First-principles data

1. underdense amorphous InGaZnO₄ of density 5.24 g/cm³, Ga atom (with a share of the trapped electrons; neighbours O at 1.85, 1.91 and 1.93 Å; nearest metal In at 2.60 Å; 2.54 Å from the defect) at interstitial H (charge -1; as a hydroxyl; nearest metals Ga at 2.5 Å, In at 2.6 Å, In at 2.8 Å, In at 2.8 Å and In at 3.1 Å): r²SCAN (remark: a learned potential made the glass; metals trap two of the electrons, and in HSE06 such forms are almost never as stable as charge +1) gain of s electrons in the atom's sphere (relative to the same atom without the defect) 0.08